Simulation summary

## TiFe2Te3 in P21/m
r2SCAN+rVV10 results
magnitude of the Fe spin magnetic moment with spin-orbit coupling: 2.90 μ_B
magnitude of the Ti spin magnetic moment with spin-orbit coupling: 0.67 μ_B

## SrNiPuO6 in C2/c
r2SCAN+U results
magnitude of the Ni spin magnetic moment with spin-orbit coupling: 0.97 μ_B
magnitude of the Pu spin magnetic moment with spin-orbit coupling: 1.06 μ_B

## Pu2ONBr in C2/m
r2SCAN meta-GGA results
magnitude of the Pu spin magnetic moment with spin-orbit coupling: 4.10 μ_B
magnitude of the N spin magnetic moment with spin-orbit coupling: 0.19 μ_B

## Li2Ca3NpO6 in C2/m
r2SCAN meta-GGA results
magnitude of the Np spin magnetic moment with spin-orbit coupling: 2.45 μ_B

## TiAmSrO4 in I4mm
r2SCAN+U results
magnitude of the Am spin magnetic moment with spin-orbit coupling: 5.77 μ_B

## Cu4Pt5Fe in P4/mmm
r2SCAN meta-GGA results
magnitude of the Fe spin magnetic moment with spin-orbit coupling: 3.33 μ_B

## Zn2FeHf6 in P-62m
r2SCAN meta-GGA results
magnitude of the Fe spin magnetic moment with spin-orbit coupling: 1.42 μ_B

## V5IrTe12 in Cm
r2SCAN+rVV10 results
magnitude of the V spin magnetic moment with spin-orbit coupling: 1.55 μ_B
spin contribution to the total magnetic moment with SOC: 6.55 μB per formula unit